r2SCAN molecular dynamics gives one impact of a neutral 25 eV Br atom on Si(100)-(2×1) surface with all dimers doubly occupied by Br (one per dimer atom) (incident along the normal, on a line that passes 0.93 Å from Br 2.1 Å above the top and 0.70 Å from Si at the top, slab at 0 K, depths below the host's highest atom, negative above it) (remark: one trajectory, not a mean) a gain in potential energy (at 45.9 fs) of 3.39 eV, a gain in potential energy (at 58.8 fs) of 1.46 eV, a gain in potential energy (at 124.1 fs) of 11.08 eV, a gain in potential energy (at 268.8 fs) of 12.60 eV, a gain in potential energy (at 367.8 fs) of 12.70 eV and a gain in potential energy (at 535.8 fs) of 9.04 eV.